Relaxed structures from a DFT study of interstitial C near the interface of Al2O3 on 4H-SiC(0001)

They can include metastable forms and reference structures, such as a clean host or a free molecule. Learned potentials proposed many of the starting structures, and made any amorphous part.

A periodic cell (Al50C76H4O81Si75, charge -2), relaxed in r2SCAN:
286
Lattice="11.0974 0 0 -0.4268 11.0892 0 0.2194 0.2714 24.2736" pbc="T T T"
C 8.193 0.768 0.149
C 10.351 3.083 0.218
C 7.327 3.715 0.238
C 4.297 4.421 0.167
C 6.501 6.641 0.201
C 0.47 8.196 0.171
C 5.612 9.591 0.242
C 0.048 0.098 0.313
C 5.196 1.479 0.3
C 2.24 2.297 0.345
C 3.483 7.5 0.292
C 8.693 8.891 0.291
C 2.658 10.329 0.26
C 1.317 5.227 0.389
C 9.479 5.963 0.429
Si 6.506 0.235 0.804
Si 8.632 2.494 0.785
Si 5.613 3.231 0.827
Si 4.764 6.17 0.757
Si 1.744 7.006 0.848
Si 6.91 8.381 0.809
Si 0.941 9.901 0.828
Si 3.494 0.947 0.868
Si 0.481 1.834 0.872
Si 7.746 5.429 0.882
Si 9.018 10.665 0.891
Si 2.66 4.017 0.984
Si 10.728 4.727 1.05
Si 9.945 7.686 0.972
Si 3.938 9.191 0.964
C 6.487 0.279 2.738
C 8.627 2.505 2.73
C 5.62 3.246 2.745
C 4.763 6.204 2.711
C 6.929 8.411 2.737
C 3.491 1.028 2.775
C 0.516 1.794 2.779
C 2.64 4.005 2.839
C 7.753 5.457 2.782
C 1.781 6.96 2.77
C 9.914 7.688 2.838
C 3.93 9.171 2.835
C 0.92 9.911 2.76
C 9.03 10.644 2.788
C 10.744 4.73 2.885
Si 1.784 0.539 3.389
Si 9.896 1.286 3.387
Si 6.914 2.009 3.352
Si 3.928 2.751 3.401
Si 9.021 4.223 3.416
Si 6.04 4.974 3.375
Si 3.073 5.742 3.401
Si 0.092 6.467 3.45
Si 8.19 7.186 3.401
Si 5.213 7.923 3.376
Si 2.208 8.687 3.405
Si 10.326 9.425 3.408
Si 7.329 10.142 3.384
Si 4.358 10.897 3.405
Si 0.935 3.496 3.451
C 1.788 0.543 5.298
C 9.901 1.292 5.293
C 6.912 2.022 5.271
C 3.927 2.761 5.304
C 0.94 3.501 5.334
C 9.037 4.245 5.306
C 6.049 4.986 5.285
C 3.072 5.731 5.307
C 0.09 6.464 5.334
C 8.191 7.2 5.303
C 5.209 7.931 5.29
C 2.213 8.678 5.31
C 10.331 9.422 5.302
C 7.333 10.149 5.29
C 4.352 10.9 5.304
Si 6.485 0.297 5.905
Si 3.495 1.037 5.917
Si 0.513 1.772 5.927
Si 8.614 2.524 5.901
Si 5.639 3.26 5.903
Si 2.65 3.999 5.927
Si 10.75 4.737 5.934
Si 7.758 5.478 5.916
Si 4.78 6.218 5.923
Si 1.795 6.957 5.942
Si 9.899 7.701 5.925
Si 6.909 8.43 5.92
Si 3.927 9.17 5.916
Si 0.938 9.909 5.927
Si 9.048 10.649 5.898
C 6.488 0.301 7.801
C 3.498 1.04 7.81
C 0.521 1.775 7.82
C 8.618 2.54 7.783
C 5.645 3.274 7.799
C 2.65 3.998 7.821
C 10.753 4.742 7.821
C 7.769 5.489 7.805
C 4.78 6.224 7.817
C 1.794 6.95 7.834
C 9.899 7.707 7.809
C 6.906 8.436 7.814
C 3.922 9.174 7.821
C 0.945 9.903 7.821
C 9.058 10.65 7.778
Si 8.218 0.807 8.367
Si 5.207 1.55 8.406
Si 10.328 3.01 8.425
Si 7.35 3.779 8.445
Si 4.357 4.5 8.435
Si 9.473 5.989 8.447
Si 8.613 8.936 8.437
Si -0.335 11.133 8.435
Si 2.232 2.273 8.453
Si 1.365 5.223 8.457
Si 6.492 6.708 8.455
Si 3.498 7.451 8.462
Si 0.506 8.177 8.457
Si 5.626 9.656 8.456
Si 2.645 10.409 8.459
C 8.25 0.83 10.218
C 5.211 1.576 10.29
C 10.328 3.007 10.304
C 4.353 4.502 10.327
C 9.486 6.009 10.323
C 6.495 6.71 10.341
C 8.602 8.953 10.319
C -0.329 11.123 10.328
C 2.249 2.275 10.376
C 7.359 3.802 10.369
C 1.363 5.205 10.364
C 3.484 7.448 10.366
C 0.507 8.164 10.357
C 5.612 9.671 10.382
C 2.636 10.419 10.369
Si 6.559 0.352 10.758
Si 0.515 1.771 10.913
Si 8.623 2.529 10.891
Si 5.649 3.299 10.924
Si 9.038 10.674 10.899
Si 3.535 1.044 10.979
Si 2.658 4.006 10.958
Si 10.725 4.737 10.953
Si 7.814 5.548 11.04
Si 4.793 6.226 10.951
Si 1.773 6.915 10.975
Si 9.876 7.731 10.979
Si 6.903 8.429 11.003
Si 3.88 9.165 11.007
Si 0.925 9.881 10.975
H 0.524 1.734 12.389
H 4.763 6.194 12.441
O 10.603 4.672 12.535
O 9.011 10.775 12.536
C 6.517 0.677 12.585
O 8.541 2.478 12.551
O 5.59 3.302 12.588
O 2.79 4.033 12.642
O 1.797 6.837 12.64
O 9.735 7.906 12.632
O 6.922 8.257 12.595
O 0.853 9.68 12.616
O 3.687 1.075 12.658
O 8.018 5.699 12.672
O 3.56 9.169 12.657
O 5.578 10.695 13.044
Al 4.082 3.042 13.605
Al 8.09 7.409 13.604
Al 3.924 10.7 13.643
Al 9.354 4.118 13.664
Al 1.933 8.45 13.698
Al 10.106 9.419 13.737
Al 9.547 1.081 13.779
Al 6.893 2.347 13.757
Al 2.506 5.455 13.957
O 10.334 2.641 14.17
O 10.426 11.106 14.418
O 7.721 3.772 14.564
O 7.987 1.029 14.705
O 5.107 2.067 14.696
O 2.818 7.113 14.746
O 8.647 8.878 14.656
O 2.597 10.12 14.708
O 3.905 4.479 14.754
O 0.404 8.735 14.799
O 1.967 1.663 14.934
O 1.231 4.58 14.975
O 9.717 5.27 15.04
Al 1.006 11.061 14.956
Al 0.688 2.835 15.116
O 7.526 6.818 15.263
O 4.974 10.645 15.41
Al 7.84 5.128 15.729
Al 6.649 11.244 15.899
Al 0.081 5.53 15.982
Al 4.684 1.338 16.265
Al 8.047 8.386 16.294
Al 3.756 9.671 16.299
Al 4.393 4.396 16.456
Al 2.832 7.203 16.511
O 0.959 6.901 16.638
Al 0.326 8.614 16.643
O 10.922 2.452 16.671
O 6.185 4.381 16.73
O 0.487 10.657 16.66
O 4.492 8.071 16.861
O 2.247 8.898 16.939
O 7.346 10.035 16.947
O 6.321 1.406 16.962
O 3.291 11.199 17.149
O 3.989 2.775 17.156
O 9.652 8.442 17.166
O 8.772 5.1 17.298
O 3.223 5.571 17.256
Al 0.131 0.964 17.544
O 0.251 4.761 17.625
Al 6.782 2.961 17.7
Al 9.913 3.636 17.747
O 7.16 7.509 17.813
O 8.452 2.627 18
Al 1.779 10.472 17.98
O 1.698 1.121 18.418
Al 1.812 5.243 18.37
Al 8.462 6.44 18.406
Al 5.391 7.835 18.425
O 9.946 0.273 18.478
Al 3.174 2.1 18.59
O 0.547 9.02 18.645
Al 7.168 10.351 18.762
Al 9.902 8.884 18.989
O 5.557 9.618 18.98
O 2.279 3.624 19.113
O 10.404 2.862 19.308
Al 9.106 1.533 19.441
O 6.126 3.394 19.358
O 9.745 7.135 19.404
O 5.452 6.282 19.521
O 2.547 10.06 19.485
O 7.337 0.861 19.602
O 4.487 1.151 19.582
O 1.643 6.481 19.644
O 3.754 7.978 19.661
Al 1.956 8.348 19.75
O 8.312 9.373 19.688
O 8.13 5.378 19.793
Al 4.193 10.396 19.843
Al 0.828 3.146 20.044
Al 6.48 4.987 20.023
Al 5.909 1.992 20.458
Al 9.368 6.21 20.94
Al 4.397 6.918 20.877
O 1.266 1.8 20.996
O 0.623 4.453 21.149
O 10.436 9.621 21.117
O 9.64 1.022 21.151
O 4.383 2.667 21.545
Al 1.461 6.077 21.458
Al 8.577 9.2 21.49
Al 0.311 0.305 21.556
O 3.393 5.61 21.607
O 1.736 8.357 21.575
O 4.337 10.27 21.624
O 8.228 7.382 21.669
O 7.211 2.283 21.82
O 6.45 5.068 21.839
O 10.859 6.809 21.782
O 5.675 7.825 21.761
Al 2.822 1.597 21.859
O 7.214 10.283 22.016
O 1.788 11.025 21.992
O 9.221 4.644 22.056
Al 8.333 0.862 22.382
Al 6.836 6.759 22.525
Al 0.04 8.459 22.453
Al 7.659 3.887 22.558
Al 3.913 4.141 22.582
Al 5.64 9.49 22.556
Al 2.793 9.697 22.601
Al 10.868 4.275 22.724
O 11.021 0.517 23.213
O 2.602 2.834 23.151
O 1.251 5.325 23.232
O 3.71 8.223 23.174
O 9.359 9.067 23.164
H 5.408 1.742 23.478
H 9.748 6.292 23.616

A periodic cell (Al50C76H4O81Si75, charge -2), relaxed in r2SCAN:
286
Lattice="11.0974 0 0 -0.4268 11.0892 0 0.2194 0.2714 24.2736" pbc="T T T"
C 8.155 0.779 0.125
C 10.307 3.063 0.204
C 7.297 3.739 0.217
C 4.264 4.425 0.177
C 6.467 6.648 0.214
C 0.41 8.189 0.214
C 8.655 8.898 0.245
C 5.559 9.616 0.184
C 0.033 0.067 0.297
C 5.156 1.501 0.323
C 3.397 7.504 0.291
C 2.565 10.464 0.295
C 2.195 2.32 0.374
C 1.269 5.222 0.367
C 9.437 5.966 0.426
Si 6.466 0.25 0.809
Si 8.585 2.503 0.786
Si 5.592 3.256 0.843
Si 4.719 6.178 0.76
Si 6.873 8.39 0.788
Si 0.438 1.82 0.874
Si 7.708 5.438 0.901
Si 1.676 6.999 0.874
Si 3.9 9.194 0.91
Si 0.85 9.878 0.891
Si 8.975 10.662 0.854
Si 3.472 1.057 0.989
Si 2.618 4.038 0.996
Si 10.682 4.721 1.04
Si 9.886 7.687 0.988
C 6.452 0.275 2.731
C 8.585 2.499 2.724
C 4.72 6.204 2.705
C 6.888 8.418 2.714
C 3.458 1.038 2.832
C 0.475 1.779 2.774
C 5.587 3.247 2.752
C 2.602 4.003 2.844
C 7.714 5.451 2.789
C 1.73 6.943 2.779
C 9.862 7.684 2.843
C 3.873 9.184 2.784
C 0.897 9.902 2.782
C 9.004 10.643 2.758
C 10.701 4.717 2.874
Si 1.742 0.535 3.425
Si 9.854 1.278 3.397
Si 6.878 2.005 3.373
Si 3.899 2.767 3.442
Si 8.98 4.211 3.432
Si 6.002 4.972 3.394
Si 3.03 5.736 3.417
Si 8.142 7.181 3.412
Si 5.17 7.926 3.363
Si 2.169 8.667 3.416
Si 10.282 9.417 3.424
Si 7.299 10.139 3.385
Si 4.33 10.889 3.424
Si 0.894 3.487 3.458
Si 0.041 6.454 3.462
C 1.753 0.527 5.313
C 9.863 1.273 5.298
C 6.874 2 5.282
C 3.894 2.748 5.324
C 0.901 3.482 5.332
C 8.997 4.216 5.316
C 6.009 4.964 5.293
C 3.032 5.713 5.309
C 0.044 6.445 5.334
C 8.146 7.18 5.301
C 5.166 7.92 5.271
C 2.175 8.658 5.303
C 10.289 9.411 5.31
C 7.299 10.134 5.285
C 4.318 10.88 5.309
Si 6.452 0.276 5.939
Si 3.465 1.019 5.949
Si 0.475 1.755 5.947
Si 8.572 2.493 5.939
Si 5.605 3.235 5.943
Si 2.611 3.98 5.947
Si 10.71 4.715 5.949
Si 7.719 5.453 5.934
Si 4.741 6.2 5.93
Si 1.752 6.936 5.95
Si 9.854 7.682 5.938
Si 6.869 8.412 5.927
Si 3.885 9.15 5.929
Si 0.902 9.888 5.944
Si 9.002 10.635 5.931
C 6.448 0.262 7.82
C 3.471 1.013 7.83
C 0.489 1.748 7.824
C 8.576 2.489 7.82
C 5.611 3.228 7.829
C 2.615 3.968 7.824
C 10.718 4.712 7.823
C 7.733 5.449 7.812
C 4.742 6.192 7.81
C 1.752 6.921 7.827
C 9.857 7.681 7.812
C 6.869 8.402 7.804
C 3.876 9.144 7.81
C 0.909 9.874 7.825
C 9.006 10.63 7.809
Si 10.291 2.977 8.441
Si 10.723 11.104 8.442
Si 8.145 0.761 8.472
Si 5.186 1.494 8.493
Si 2.203 2.243 8.478
Si 7.313 3.736 8.484
Si 4.325 4.461 8.455
Si 1.335 5.192 8.465
Si 9.436 5.959 8.453
Si 6.454 6.674 8.457
Si 3.46 7.419 8.459
Si 0.467 8.146 8.465
Si 8.567 8.907 8.455
Si 5.582 9.619 8.473
Si 2.612 10.384 8.478
C 8.158 0.765 10.345
C 10.301 2.975 10.302
C 4.325 4.452 10.328
C 9.456 5.975 10.322
C 6.462 6.653 10.331
C 3.44 7.397 10.344
C 8.558 8.915 10.34
C 5.555 9.582 10.328
C 10.738 11.089 10.314
C 5.204 1.493 10.367
C 2.221 2.242 10.396
C 7.332 3.75 10.396
C 1.343 5.173 10.356
C 0.47 8.128 10.36
C 2.608 10.391 10.388
Si 0.486 1.737 10.904
Si 8.598 2.484 10.937
Si 10.714 4.709 10.938
Si 4.755 6.176 10.942
Si 9.003 10.646 10.918
Si 3.533 1.028 11.026
Si 5.622 3.24 10.993
Si 2.638 3.974 10.988
Si 7.78 5.493 11.028
Si 1.748 6.879 10.977
Si 9.837 7.699 10.984
Si 6.83 8.388 10.986
Si 3.862 9.11 10.975
Si 0.899 9.852 10.961
Si 6.487 0.209 11.142
H 0.485 1.689 12.38
H 4.709 6.176 12.43
O 10.665 4.717 12.523
O 9.158 10.769 12.547
O 6.605 1.258 12.616
O 8.728 2.575 12.586
O 5.549 3.449 12.624
O 1.803 6.823 12.64
O 6.822 8.15 12.582
O 3.586 9.096 12.63
O 0.822 9.639 12.601
O 3.696 1.113 12.715
O 2.777 4.013 12.668
O 8.013 5.673 12.653
O 9.682 7.905 12.654
C 6.015 10.808 12.878
Al 8.077 7.353 13.487
Al 4.133 10.653 13.511
Al 4.144 2.967 13.648
Al 9.463 4.09 13.645
Al 9.682 1.153 13.744
Al 1.943 8.444 13.682
Al 10.156 9.497 13.667
Al 7.012 2.368 13.924
Al 2.563 5.432 13.946
O 10.483 2.68 14.186
O 10.555 11.152 14.401
O 8.43 9.16 14.543
O 7.854 3.794 14.622
O 2.627 10.098 14.634
O 8.143 1.032 14.68
Al 6.975 10.487 14.698
O 5.331 2.134 14.794
O 3.958 4.455 14.765
O 2.829 7.097 14.752
O 0.348 8.672 14.773
O 2.104 1.741 14.949
Al 1.137 11.154 14.922
O 1.316 4.606 15.03
O 9.829 5.264 15.026
Al 0.805 2.875 15.137
O 7.741 6.857 15.206
O 5.003 10.587 15.286
Al 8.053 5.157 15.732
Al 0.148 5.522 16.023
Al 8.094 8.419 16.21
Al 3.766 9.644 16.175
Al 5.047 1.169 16.268
Al 4.512 4.335 16.431
Al 2.837 7.155 16.513
Al 0.349 8.628 16.594
O 7.196 9.936 16.611
O 0.58 10.718 16.623
O 10.985 2.447 16.668
O 0.967 6.912 16.691
O 6.311 4.379 16.793
O 4.5 8.018 16.834
O 2.27 8.89 16.9
O 4.185 2.713 17.122
O 9.668 8.531 17.081
O 3.416 11.16 17.133
O 6.462 1.247 17.317
O 8.996 5.149 17.31
O 3.291 5.522 17.28
Al 0.225 0.991 17.563
O 0.392 4.71 17.672
O 7.269 7.425 17.674
Al 6.842 2.932 17.779
Al 10.071 3.607 17.8
Al 1.863 10.456 17.909
O 8.548 2.731 18.172
Al 5.651 7.889 18.187
Al 8.639 6.533 18.343
Al 6.903 10.67 18.278
O 1.806 1.127 18.428
Al 1.934 5.146 18.423
Al 3.326 2.064 18.491
O 9.621 11.284 18.497
O 0.504 9.137 18.621
O 5.47 9.614 18.783
Al 9.776 9.253 18.881
O 2.441 3.533 19.185
O 10.661 2.619 19.262
Al 9.139 1.508 19.443
O 6.139 3.522 19.414
O 9.732 7.39 19.412
O 8.023 9.521 19.396
O 2.638 9.995 19.406
O 5.363 6.55 19.527
O 4.56 1.208 19.558
O 7.356 0.937 19.666
O 8.144 5.544 19.744
O 1.657 6.424 19.671
Al 4.254 10.509 19.672
Al 1.672 8.445 19.849
Al 6.472 5.18 19.935
Al 1.075 2.804 20.085
Al 5.958 2.064 20.455
O 3.242 8.095 20.674
Al 9.402 6.372 20.892
O 10.081 9.771 20.864
Al 4.386 6.916 21.047
O 1.526 1.354 21.072
O 9.628 1.209 21.236
O 0.71 4.159 21.177
Al 8.382 9.266 21.182
Al 1.5 5.812 21.407
O 4.452 10.301 21.436
Al 11.147 0.256 21.489
O 1.258 9.185 21.535
O 3.42 5.47 21.599
O 8.202 7.484 21.618
O 4.45 2.568 21.652
O 11.001 6.875 21.703
O 7.206 2.387 21.845
O 6.457 5.2 21.781
O 5.66 7.906 21.88
O 9.246 4.745 22.013
Al 2.948 9.339 22.049
O 7.219 10.391 21.96
Al 3.014 1.449 22.115
Al 8.244 0.966 22.373
Al 7.655 4.002 22.52
Al -0.078 8.535 22.548
Al 5.71 9.627 22.488
Al 3.938 4.066 22.614
Al 6.864 6.838 22.55
Al 10.838 4.194 22.699
O 0.353 0.292 23.149
O 3.447 8.055 23.148
O 9.325 9.127 23.099
O 2.74 10.972 23.053
O 2.592 2.818 23.176
O 1.201 5.275 23.208
H 5.353 1.768 23.503
H 9.708 6.279 23.612

A periodic cell (Al50C76H4O81Si75, charge -1, net moment 1 μB), relaxed in r2SCAN:
286
Lattice="11.0974 0 0 -0.4268 11.0892 0 0.2194 0.2714 24.2736" pbc="T T T"
C 8.166 0.772 0.124
C 10.321 3.048 0.198
C 7.311 3.727 0.202
C 4.275 4.416 0.167
C 6.475 6.636 0.224
C 0.426 8.179 0.205
C 5.575 9.605 0.183
C 0.044 0.059 0.302
C 5.168 1.494 0.307
C 3.422 7.489 0.268
C 8.665 8.886 0.266
C 2.577 10.451 0.277
C 2.207 2.31 0.369
C 1.284 5.205 0.35
C 9.45 5.956 0.41
Si 6.476 0.243 0.801
Si 8.601 2.498 0.778
Si 5.603 3.249 0.828
Si 4.731 6.167 0.758
Si 1.694 6.988 0.849
Si 6.88 8.378 0.792
Si 0.452 1.813 0.872
Si 7.724 5.429 0.892
Si 3.912 9.184 0.894
Si 0.864 9.869 0.88
Si 8.987 10.658 0.857
Si 3.484 1.048 0.972
Si 2.631 4.031 0.987
Si 10.696 4.713 1.021
Si 9.904 7.672 0.984
C 6.463 0.281 2.717
C 8.597 2.507 2.711
C 5.6 3.254 2.735
C 4.73 6.21 2.696
C 6.9 8.423 2.709
C 3.469 1.042 2.815
C 0.487 1.786 2.764
C 2.614 4.009 2.832
C 7.728 5.457 2.776
C 1.746 6.948 2.758
C 9.875 7.687 2.834
C 3.884 9.187 2.767
C 0.91 9.905 2.768
C 9.015 10.649 2.751
C 10.715 4.723 2.856
Si 1.752 0.541 3.405
Si 9.866 1.288 3.381
Si 6.889 2.014 3.352
Si 3.91 2.775 3.419
Si 0.906 3.496 3.443
Si 8.995 4.223 3.413
Si 6.015 4.982 3.374
Si 3.043 5.744 3.402
Si 0.057 6.46 3.444
Si 8.155 7.19 3.4
Si 5.18 7.933 3.351
Si 2.183 8.673 3.4
Si 10.295 9.423 3.407
Si 7.31 10.147 3.372
Si 4.34 10.895 3.403
C 1.76 0.546 5.289
C 9.871 1.294 5.276
C 6.884 2.023 5.258
C 3.903 2.77 5.299
C 0.912 3.503 5.316
C 9.009 4.244 5.295
C 6.021 4.992 5.269
C 3.045 5.735 5.293
C 0.058 6.465 5.318
C 8.156 7.206 5.29
C 5.177 7.942 5.259
C 2.19 8.678 5.291
C 10.301 9.428 5.288
C 7.31 10.155 5.268
C 4.327 10.898 5.287
Si 6.461 0.298 5.905
Si 3.47 1.041 5.911
Si 0.482 1.776 5.921
Si 8.584 2.523 5.903
Si 5.616 3.267 5.903
Si 2.622 4.005 5.921
Si 10.721 4.738 5.929
Si 7.73 5.482 5.912
Si 4.753 6.224 5.911
Si 1.765 6.957 5.932
Si 9.867 7.704 5.918
Si 6.877 8.438 5.915
Si 3.901 9.172 5.913
Si 0.91 9.91 5.918
Si 9.017 10.655 5.9
C 6.458 0.303 7.788
C 3.471 1.046 7.787
C 0.491 1.78 7.799
C 8.587 2.537 7.777
C 5.622 3.28 7.782
C 2.624 4.005 7.8
C 10.726 4.744 7.805
C 7.742 5.494 7.791
C 4.756 6.23 7.795
C 1.764 6.952 7.811
C 9.869 7.712 7.793
C 6.874 8.445 7.803
C 3.895 9.178 7.805
C 0.914 9.906 7.798
C 9.021 10.66 7.773
Si 8.173 0.809 8.395
Si 5.184 1.555 8.402
Si 2.202 2.282 8.432
Si 10.298 3.012 8.416
Si 7.324 3.783 8.442
Si 4.333 4.503 8.424
Si 1.339 5.225 8.444
Si 9.447 5.992 8.435
Si 6.466 6.715 8.449
Si 3.47 7.45 8.44
Si 0.48 8.181 8.441
Si 8.582 8.943 8.432
Si 2.614 10.416 8.434
Si 10.731 11.138 8.42
Si 5.596 9.67 8.467
C 8.188 0.826 10.251
C 5.184 1.581 10.261
C 2.214 2.289 10.339
C 10.301 3.009 10.286
C 4.331 4.505 10.309
C 1.341 5.206 10.344
C 9.465 6.012 10.304
C 6.471 6.714 10.33
C 3.452 7.438 10.332
C 0.487 8.168 10.333
C 8.576 8.958 10.31
C 2.605 10.429 10.331
C 10.738 11.129 10.301
C 7.337 3.806 10.354
C 5.571 9.667 10.39
Si 6.489 0.351 10.9
Si 3.508 1.07 10.918
Si 0.489 1.776 10.89
Si 8.595 2.531 10.887
Si 5.627 3.294 10.912
Si 2.64 4.01 10.948
Si 10.706 4.739 10.933
Si 4.769 6.226 10.932
Si 3.838 9.152 10.949
Si 0.899 9.891 10.944
Si 9.006 10.684 10.897
Si 7.794 5.55 11.029
Si 1.748 6.913 10.954
Si 9.858 7.734 10.955
Si 6.876 8.436 11.003
H 0.516 1.735 12.363
H 4.726 6.21 12.421
O 8.571 2.535 12.547
O 10.616 4.687 12.516
O 9.091 10.768 12.533
O 3.613 1.105 12.593
O 5.591 3.34 12.567
O 2.788 4.036 12.635
O 1.788 6.834 12.622
O 9.76 7.91 12.607
O 6.937 8.258 12.59
O 3.473 9.152 12.591
O 0.837 9.686 12.59
C 6.531 0.638 12.677
O 8.023 5.709 12.655
Al 3.838 10.728 13.442
O 5.549 10.692 13.399
Al 4.126 3.067 13.598
Al 9.369 4.094 13.63
Al 8.137 7.426 13.563
Al 6.931 2.307 13.731
Al 1.943 8.431 13.655
Al 10.156 9.476 13.668
Al 9.579 1.082 13.779
Al 2.511 5.447 13.942
O 10.374 2.646 14.142
O 10.469 11.131 14.425
O 7.745 3.776 14.572
O 8.724 8.905 14.621
O 5.139 2.082 14.69
O 3.94 4.514 14.734
O 2.806 7.115 14.74
O 2.701 10.185 14.73
O 8.092 1.075 14.776
O 0.469 8.818 14.79
O 1.982 1.664 14.98
O 1.261 4.568 14.997
O 9.763 5.259 15.015
Al 1.033 11.064 14.986
Al 0.701 2.823 15.109
O 7.614 6.841 15.238
Al 7.948 5.15 15.694
O 5.075 10.695 15.803
Al 7.169 0.19 15.927
Al 0.105 5.506 15.999
Al 8.134 8.413 16.223
Al 4.822 1.321 16.255
Al 3.737 9.729 16.319
Al 4.449 4.414 16.422
Al 2.797 7.194 16.506
O 0.929 6.925 16.622
Al 0.322 8.632 16.607
O 10.882 2.426 16.662
O 0.464 10.688 16.705
O 6.241 4.486 16.778
O 4.445 8.043 16.905
O 2.234 8.932 16.947
O 6.457 1.519 16.995
O 7.446 10.04 16.957
O 4.088 2.795 17.102
O 3.632 0.25 17.218
O 9.68 8.442 17.187
O 8.914 5.109 17.291
O 3.237 5.556 17.261
Al 11.187 0.981 17.606
Al 6.838 3.068 17.729
O 0.353 4.719 17.659
O 7.261 7.464 17.716
Al 10.02 3.616 17.801
Al 1.739 10.466 18.009
O 8.497 2.739 18.208
Al 5.607 7.804 18.228
Al 8.623 6.5 18.346
Al 3.268 1.959 18.419
Al 1.916 5.112 18.422
O 1.647 1.139 18.525
O 9.517 11.253 18.576
O 0.534 9.091 18.703
Al 7.147 10.338 18.724
O 5.534 9.52 18.894
Al 9.858 9.042 19.022
O 2.428 3.493 19.136
O 10.612 2.622 19.26
O 6.125 3.494 19.391
O 9.814 7.223 19.431
O 2.645 10.027 19.438
O 4.581 1.179 19.507
Al 9.098 1.525 19.46
O 5.353 6.479 19.535
O 7.346 0.824 19.625
O 8.118 5.513 19.75
O 1.705 6.412 19.678
O 8.151 9.26 19.656
Al 4.286 10.478 19.696
Al 1.769 8.385 19.858
Al 1.076 2.732 20.023
Al 6.459 5.135 19.957
Al 5.907 2.047 20.443
O 3.391 8.132 20.592
Al 9.429 6.256 20.916
O 10.187 9.696 20.965
O 1.515 1.328 21.09
O 0.74 4.103 21.149
Al 4.422 6.894 21.077
O 9.612 1.176 21.239
Al 1.509 5.76 21.404
Al 8.507 9.164 21.438
Al 11.141 0.258 21.505
O 1.359 9.03 21.544
O 4.512 10.319 21.457
O 4.439 2.547 21.628
O 3.431 5.461 21.602
O 11.021 6.804 21.726
O 8.292 7.365 21.728
O 7.2 2.339 21.803
O 6.456 5.146 21.794
O 5.737 7.875 21.862
O 9.272 4.646 21.986
Al 3.017 9.327 22.032
O 7.271 10.346 21.995
Al 3.002 1.432 22.114
Al 8.244 0.937 22.388
Al 7.668 3.947 22.509
Al -0.015 8.483 22.536
Al 5.75 9.589 22.495
Al 3.941 4.05 22.609
Al 6.885 6.774 22.575
Al 10.875 4.127 22.681
O 2.741 10.948 23.031
O 3.528 8.032 23.112
O 9.359 9.111 23.129
O 0.361 0.294 23.157
O 2.606 2.803 23.173
O 1.233 5.216 23.196
H 5.364 1.757 23.487
H 9.723 6.269 23.596
